Calculated properties

When the (011̄2) surface of trigonal SrCa₂PSI [#156] is calculated with r2SCAN meta-GGA, the γ_surf is 0.45 J/m2. We ran r2SCAN meta-GGA on the (01-18) surface of Cd3(CO3)2 [R-3c] (remark: perhaps lowered by a distortion) and found that its γ_surf is 0.17 J/m2.